Measurements on Mn2CoAl (F-43m) find a saturation moment per atom of 0.5 μB (inverse Heusler). We ran optB86b-vdW on cubic Mn<sub>2</sub>CoAl in F-43m, No. 216 (remark: doubtful: the run may have ended in a false, metastable or unconverged electronic or spin state) and found that its magnetic moment per atom is 1.7 μB/atom.
When rhombohedral germanium carbide (GeC) in R-3m, No. 166 (-1% biaxial strain in the (0001) plane) is calculated with mBJ, the computed energy gap is 1.0 eV.